Computed values

formula  space group  functional  volume per atom [Å^3/atom]
InSSe3Zn3  P4/mmm, tetragonal  PET-OMat-S (machine-learned potential)  20.3
Ga2Al2Sb3As  R3m  DFT (PBE)  28.5
ordered W0.5Mo0.5Se2  Pmma, orthorhombic  PET-OMat-S+D3(BJ) (machine-learned potential)  19.9
ordered Al0.625In0.375N  Cm, monoclinic  PET-OMat-S (machine-learned potential)  12.5